According to HSE06 + one-dimensional multiphonon theory, the Ta_Al defect in α-Al2O3 (total magnetic moment 2 μB for q = 0 and 3 μB for q = -1) (remark: such values missed their lab check badly, and real capture can be far faster) has a direct multiphonon electron capture cross-section at 300 K, charge state 0 of 1.7e-15 cm², a direct multiphonon electron capture cross-section at 150 K, charge state 0 of 2.3e-15 cm², a direct multiphonon electron capture cross-section at 450 K, charge state 0 of 1.4e-15 cm², a nonradiative electron capture coefficient at 300 K, direct multiphonon emission, for a center initially in charge state 0 of 3.1e-08 cm³/s and an apparent activation energy for thermally activated electron capture, from σ_n(T) near 300 K, capture at charge 0 of -0.01 eV.
According to HSE06 + one-dimensional multiphonon theory, Al on Si's site next to As on Si's site in α-quartz SiO2 in P3221 (net spin 1 μB at charge +1 and 0 μB at charge 0) (remark: from an extrapolated curve; such values missed their lab check badly, and real capture can be far faster) has a hole trapping cross-section at 300 K, direct multiphonon mechanism, trap charge 0 before capture of 2.9e-15 cm², a hole trapping cross-section at 150 K, direct multiphonon mechanism, trap charge 0 before capture of 4e-15 cm², a hole trapping cross-section at 450 K, direct multiphonon mechanism, trap charge 0 before capture of 2.5e-15 cm², a direct multiphonon rate coefficient for hole capture at T = 300 K into the defect with initial charge q = 0 of 1.7e-08 cm³/s and a local Arrhenius activation energy of the cross-section for capturing a hole at charge 0, near 300 K of -0.01 eV.
According to HSE06 + one-dimensional multiphonon theory, the H_i-P_N associate in Ga1 N1 (total spin moment of 1 μB in the 0 charge state and 0 μB in the -1 charge state, with a metastable structure in the 0 charge state) (remark: one charge is never the lowest (negative U); the carrier moves to other atoms on the way, and a lower barrier may exist; other routes probably dominate; such values missed their lab check badly, and real capture can be far faster) has a hole trapping cross-section at 300 K, direct multiphonon mechanism, trap charge -1 before capture of 4e-19 cm², a hole trapping cross-section at 150 K, direct multiphonon mechanism, trap charge -1 before capture of 4.1e-19 cm², a hole trapping cross-section at 450 K, direct multiphonon mechanism, trap charge -1 before capture of 7.4e-19 cm², a direct multiphonon rate coefficient for hole capture at T = 300 K into the defect with initial charge q = -1 of 4e-12 cm³/s and a local Arrhenius activation energy of the cross-section for capturing a hole at charge -1, near 300 K of 0.02 eV.
At the r²SCAN + one-dimensional multiphonon theory with HSE06 coupling level, W on Hf's site next to interstitial H in HfZrO4 in Pc (net spin 0 μB at charge +3 and 1 μB at charge +2) (remark: the pair isn't bound at some charges; from an extrapolated curve; other routes probably dominate; such values missed their lab check badly, and real capture can be far faster) shows a direct multiphonon electron capture cross-section at 300 K, charge state +3 of 1.4e-19 cm².
At the HISS + one-dimensional multiphonon theory with HSE06 coupling level, the V_In-Si_Ga associate in Ga1 In1 O4 Zn1 in #10 (cations ordered, In site, first shell of 6 O with mean distance 2.19 Å, m_tot = 2 μB at q = 0 and 1 μB at q = -1) (remark: one charge is never the lowest (negative U); the same atoms are lower as another defect; from an extrapolated curve; such values missed their lab check badly, and real capture can be far faster) shows a direct multiphonon electron capture cross-section at 300 K, charge state 0 of 3.6e-18 cm².
According to r²SCAN + one-dimensional multiphonon theory with HSE06 coupling, the Co_Ti defect in anatase (TiO2) (total spin moment of 3 μB in the 0 charge state and 4 μB in the -1 charge state, with a metastable structure in the 0 charge state) (remark: the same atoms are lower as another defect; a lower electronic state was found; the carrier changes its orbital on the way; the host also self-traps holes; from an extrapolated curve; such values missed their lab check badly, and real capture can be far faster) has a hole trapping cross-section at 300 K, direct multiphonon mechanism, trap charge -1 before capture of 1.4e-14 cm².
At the HSE06 + one-dimensional multiphonon theory level, the V_As-Ga_As associate in As1 Ga1 (total spin moment of 0 μB in the +1 charge state and 1 μB in the 0 charge state, with a metastable structure in the 0 charge state) (remark: depends on where the coupling is taken; such values missed their lab check badly, and real capture can be far faster) shows a hole trapping cross-section at 300 K, direct multiphonon mechanism, trap charge 0 before capture of 5.8e-15 cm², a hole trapping cross-section at 150 K, direct multiphonon mechanism, trap charge 0 before capture of 3.1e-15 cm², a hole trapping cross-section at 450 K, direct multiphonon mechanism, trap charge 0 before capture of 8.7e-15 cm², a direct multiphonon rate coefficient for hole capture at T = 300 K into the defect with initial charge q = 0 of 8.9e-08 cm³/s and a local Arrhenius activation energy of the cross-section for capturing a hole at charge 0, near 300 K of 0.03 eV.
At the r²SCAN + one-dimensional multiphonon theory with HSE06 coupling level, the Si_i-Sb_Si associate in Si (spin moment 0 μB at q = +1, 1 μB at q = 0, metastable structure at q = +1 and 0) (remark: from an extrapolated curve; other routes probably dominate; such values missed their lab check badly, and real capture can be far faster) shows a direct multiphonon electron capture cross-section at 300 K, charge state +1 of 9.9e-14 cm².
According to HISS + one-dimensional multiphonon theory with HSE06 coupling, the V_C-Si_C associate in 4H-SiC (hk configuration on C sites, total magnetic moment 0 μ_B for q = 0 and 1 μ_B for q = -1) (remark: such values missed their lab check badly, and real capture can be far faster) has a direct multiphonon electron capture cross-section at 300 K, charge state 0 of 5e-16 cm².
At the HISS + one-dimensional multiphonon theory with HSE06 coupling level, the C_Si defect in beta-Si3N4 in #176 (total magnetic moment 1 μB for q = -1 and 0 μB for q = -2) (remark: one charge is never the lowest (negative U); such values missed their lab check badly, and real capture can be far faster) shows a direct multiphonon electron capture cross-section at 300 K, charge state -1 of 1.5e-16 cm².
At the r²SCAN + one-dimensional multiphonon theory with HSE06 coupling level, interstitial C in monoclinic ZrO2 in P21/c (net spin 1 μB at charge +3 and 0 μB at charge +2, in a metastable form at charge +2) (remark: one charge is never the lowest (negative U); other routes probably dominate; near or past the s-wave limit, so it only shows fast capture; such values missed their lab check badly, and real capture can be far faster) shows a direct multiphonon electron capture cross-section at 300 K, charge state +3 of 2.3e-14 cm².
At the r²SCAN + one-dimensional multiphonon theory with HSE06 coupling level, Sc on Al's site next to a vacancy of Al in wurtzite AlN in P63mc (net spin 3 μB at charge 0 and 2 μB at charge -1) (remark: the spin is unsure; other routes probably dominate; depends on where the coupling is taken; such values missed their lab check badly, and real capture can be far faster) shows a hole trapping cross-section at 300 K, direct multiphonon mechanism, trap charge -1 before capture of 5.6e-16 cm².
At the DD-r²SCAN + one-dimensional multiphonon theory with HSE06 coupling level, the Re_In defect in bixbyite In2O3 in #206 (In site type: 6 × O at mean 2.19 Å, spin polarization 0 μB at q = +4 and 1 μB at q = +3) (remark: other routes probably dominate; depends on where the coupling is taken; such values missed their lab check badly, and real capture can be far faster) shows a direct multiphonon electron capture cross-section at 300 K, charge state +4 of 3.3e-23 cm².
According to r²SCAN + one-dimensional multiphonon theory with HSE06 coupling, the H_i defect in zinc-blende ZnS (total magnetic moment 1 μB for q = 0 and 0 μB for q = -1) (remark: one charge is never the lowest (negative U); from an extrapolated curve; other routes probably dominate; such values missed their lab check badly, and real capture can be far faster) has a hole trapping cross-section at 300 K, direct multiphonon mechanism, trap charge -1 before capture of 4.6e-16 cm².